When Ta2SiC (P4/mmm) is calculated with DFT (PBEsol), the N(E) within ~0.4 eV of EF is 0.462 states/eV per atom.
We ran DFT (PBE) on the (112̄0) surface of PbSnSeTe (No. 160) (6.6 Å thick film) and found that its EA is 4.04 eV.
When Ge replacing Al (Ge_Al) in MgInAlO₄ (No. 74) (1/4 substitution) is calculated with DFT (PBEsol), the ΔE_sub is 4.84 eV.
When a two-dimensional crystal of HfPtS₄ (No. 10) (3L) is calculated with optB88-vdW (remark: doubtful: the cells may differ in a second way, such as a distortion that only some of them made, so their differences needn't come from the stated change), the EA is 5.52 eV.
When Zn₃As₂P₄ (No. 215) is calculated with DFT (PBE), the N(E) within ~0.4 eV of EF is 0.236 states/eV per atom.
When a neutral Cu-on-Ge antisite defect (Cu_Ge) in kesterite-type Cu₂ZnGeSe₄ (32-atom simulation cell) is calculated with DFT-LDA, the mean outward displacement of first-shell atoms from the defect site is -0.071 Å and the maximum host-atom displacement Δr_max is 0.100 Å.
We ran DFT-LDA on a neutral Rh vacancy (V_Rh) in CsCl-type MgRh (32-atom host supercell, Mg-rich regime) (remark: doubtful: it includes the strain energy of another functional's geometry) and found that its formation energy E_f is 0.38 eV.
We ran r2SCAN+D3(BJ) on a two-dimensional crystal of WS₃ (No. 130) (2L) and found that its average nearest-neighbor distance is 2.192 Å, its geometric thickness (center to center of the outermost atoms) is 11.26 Å and its mean spacing of neighbouring layers is 5.760 Å.
We ran DFT (PBEsol) on Ca₂TiMnO₆ (No. 123) and found that its magnetic moment is 0.30 μ_B/atom.
We ran PBE0@PBE on a two-dimensional crystal of SnZrF₆ (No. 13) (1L nanosheet) and found that its calculated Eg (direct) is 7.101 eV.
We ran r2SCAN meta-GGA on the (100) surface of ZrCuSiAs (No. 129) (5.5 Å thick film) and found that its average nearest-neighbor distance is 2.520 Å, its slab thickness d between the centres of the outermost atoms is 4.064 Å and its closest atom–atom distance is 2.386 Å.
When the (010) surface of TiMo (Cmmm) (11.6 Å film) is calculated with r2SCAN meta-GGA, the E_vac − EF is 4.69 eV.